Formula; Case; Theory; Remark; Oxygen-17 quadrupolar coupling C_Q [MHz]
In-Ga-O in the amorphous phase (In:Ga at. ratio 1:1); "O atom (bonded to 4 In; 3.98 Å from the defect) at interstitial H (charge -1; as a hydroxyl; nearest metals Ga at 2.3 Å, Ga at 2.6 Å, In at 2.6 Å, In at 2.9 Å and Ga at 3.1 Å)"; HSE06 on r²SCAN geometries; "such values missed their lab check; a learned potential made the glass; metals trap two of the electrons, and in HSE06 such forms are almost never as stable as charge +1; includes a lasting rearrangement of the glass; the sign means little, as η is near 1"; -1.69
amorphous Ga2O3; O atom (bonded to 3 Ga at 1.83 to 1.98 Å), defect-free, quenched sample 6; HSE06 on r²SCAN geometries; "such values missed their lab check; a learned potential made the glass"; 5.99